Calculated properties

With r2SCAN, we obtain for Pd₈CuTe₂ (palladium copper telluride) in Immm a nearest neighbours (Pd–Te) of 2.68 Å and a nearest neighbours (Pd–Cu) of 2.69 Å. Calculations on Zr₃Mn₂In₃ intermetallic in P6̄2m with r2SCAN yield a mean Bader charge (Zr) of 1.14 e, a mean Bader charge (Mn) of -0.78 e and a mean Bader charge (In) of -0.63 e. With r2SCAN, we obtain for MoRh2Pt in Amm2 a reflectance (450 nm) of 72 %, a reflectance (550 nm) of 66 %, a reflectance (633 nm) of 65 % and a reflectance (650 nm) of 65 %. With r2SCAN+rVV10 shifted to the HSE06 gap, we obtain for AuInS2 in Ibam a theoretical onset above band gap of 0.57 eV, an onset of direct absorption at 10 per μm of 3.35 eV, a direct absorption at 589 nm of 0.00 per μm and an efficiency of an ideal solar cell 0.5 μm thick by direct absorption of 6.4 %. Calculations on LiSr2ReN4 in P21/m with r2SCAN yield a field gradient Vzz (Li) of 0.053 ×10²¹ V/m², a field gradient's asymmetry (Li) of 0.39, a quadrupole coupling size (Li) of 0.052 MHz, a highest NQR line (Li) of 0.026 MHz, a field gradient Vzz (Re) of -6.58 ×10²¹ V/m² and a field gradient's asymmetry (Re) of 0.99. With r2SCAN shifted to the HSE06 gap+SOC, we obtain for Bi₂Se₃O₁₀ in C2/c a refractive index at 589 nm (along a) of 2.02, a refractive index at 589 nm (along b) of 2.07 and a refractive index at 589 nm (perpendicular to the ab plane) of 2.16. With r2SCAN, we obtain for Y₂Pt₂In intermetallic in Cmmm an electrons per atom (filled shells, Y 4d) of 2.0, a band centre from the Fermi level (filled shells, Y 4d) of -2.86 eV, an electrons per atom (filled shells, Pt 5d) of 9.0, a band centre from the Fermi level (filled shells, Pt 5d) of -3.53 eV, an electrons per atom (filled shells, In 5s) of 1.2 and a band centre from the Fermi level (filled shells, In 5s) of -5.81 eV. Calculations on ScBaO₂F in P4/mmm with r2SCAN yield a volume of 14 Å³ per atom. With r2SCAN, we obtain for Pt₆La₂SiB in I4mm a shear modulus of 56.1 GPa, a Young's modulus of 151 GPa, a Poisson ratio of 0.34, a density of 13.8 g/cm³, a hydrostatic bulk modulus of 162 GPa and a universal anisotropy index of 0.03. Calculations on BaAu5Si2 in Immm with r2SCAN yield a density of 11.9 g/cm³. With r2SCAN+U+rVV10 shifted to the HSE06 gap, we obtain for MnGe2Br6 in C2/m an onset of direct absorption at 1 per μm of 3.39 eV, a theoretical onset above band gap of 0.19 eV, an onset of direct absorption at 10 per μm of 3.85 eV, a direct absorption at 589 nm of 0.00 per μm and an efficiency of an ideal solar cell 0.5 μm thick by direct absorption of 1.7 %. Calculations on NbV₈Al₂ intermetallic in C2/m with r2SCAN yield an elastic constant (C44) of 68.1 GPa, an elastic constant (C55) of 65.9 GPa, an elastic constant (C66) of 55.4 GPa, an elastic constant (C15) of -0.9 GPa, an elastic constant (C25) of -16.0 GPa and an elastic constant (C35) of 11.7 GPa. Calculations on LiNiAcF₆ (lithium nickel actinium fluoride) in P312 with r2SCAN+U yield a field gradient Vzz (Li) of -0.035 ×10²¹ V/m², a field gradient's asymmetry (Li) of 0.00, a quadrupole coupling size (Li) of 0.034 MHz, a highest NQR line (Li) of 0.017 MHz, a field gradient Vzz (Ni) of 0.22 ×10²¹ V/m² and a field gradient's asymmetry (Ni) of 0.00. With r2SCAN, we obtain for CaAg₂Ga₃ intermetallic in P6/mmm an interband ε2 (3 eV) of 13 and an interband ε2 (5 eV) of 4.7. Calculations on Y5Pd2Te in I4/mcm with r2SCAN yield an electrons per atom (filled shells, Te 5p) of 4.4 and a band centre from the Fermi level (filled shells, Te 5p) of -4.52 eV. Calculations on VCr₅Mn₆ intermetallic in Cmmm with r2SCAN yield an electrons per atom (filled shells, V 3d) of 4.0, a band centre from the Fermi level (filled shells, V 3d) of -2.04 eV, an electrons per atom (filled shells, Cr 3d) of 5.1, a band centre from the Fermi level (filled shells, Cr 3d) of -2.78 eV, an electrons per atom (filled shells, Mn 3d) of 5.6 and a band centre from the Fermi level (filled shells, Mn 3d) of -3.50 eV.